Calculated properties

Within r2SCAN+rVV10, a freestanding (110)-oriented cubic fluorite CeO₂ (Fm-3m) film 8 cation layers thick (under +2% biaxial strain, clean surfaces) (remark: not checked against measurements) is found to have a mean bond length of O bound to 3 cations (at the surface) of 2.32 Å and a mean Bader charge of O bound to 3 cations (at the surface) of -1.16 e.
Within r2SCAN+rVV10, an isolated slab with 8 metal-atom layers built from bulk Fm-3m ZrO₂ in the (110) orientation (each surface carrying 3 added H₂O per 36 Å²) (remark: not checked against measurements; the film left that phase as it relaxed, and what it became depends on the search; some molecules are loosely bound and turn easily; sensitive to the arrangement of H) is found to have a mean bond length of O bound to 3 cations (at the face with the lower vacuum level) of 2.09 Å, a mean Bader charge of O bound to 3 cations (at the face with the lower vacuum level) of -1.31 e, a mean bond length of OH bound to 1 cation (at the face with the lower vacuum level) of 2.11 Å, a mean Bader charge of OH bound to 1 cation (at the face with the lower vacuum level) of -0.69 e, a mean bond length of OH bound to 2 cations (at the face with the lower vacuum level) of 2.19 Å and a mean Bader charge of OH bound to 2 cations (at the face with the lower vacuum level) of -0.70 e.